DFT results

## B16 Mg1 N16 (P3m1)
r2SCAN results
volume: 6.1 Å³/atom

## Hf5AgHg2 (P42/mcm)
r2SCAN results
volume: 20.4 Å³/atom

## CuV2O5 (Pnma)
r2SCAN results
volume: 11.6 Å³/atom

## Ag10 Te1 (P-3)
r2SCAN+rVV10 results
volume: 19.1 Å³/atom

## Ge1 Pt1 Rb2 Te4 (I4/mcm)
r2SCANh results
volume: 35.0 Å³/atom

## Lu1 Mg2 (Fd-3m)
r2SCAN results
volume: 24.7 Å³/atom

## In2 Sc3 Te6 (C2/m)
r2SCAN+rVV10 results
volume: 30.8 Å³/atom

## Ge2 K1 N3 (Cmc2_1)
r2SCANh results
volume: 12.9 Å³/atom